Computed values

α-Al$_{2}$O$_{3}$ [R$\bar{3}$c], La substitutional on Al, charge +1, spin 1/2, about C1 symmetry, nucleus: Al with 6 O at 1.78 to 2.05 Å, 2.01 Å from the atom with the most spin; HSE; quadrupole coupling constant C$_{Q}$(²⁷Al) 5.85 MHz; asymmetry parameter of the electric-field-gradient (EFG) tensor 0.61; Voronoi spin population of the atom -0.007 electrons; s-projected spin magnetization within the atom's PAW sphere -0.001 electrons; net p-electron spin within the atom's projector augmented-wave sphere -0.003 electrons; d-orbital spin population in the atom's PAW sphere -0.002 electrons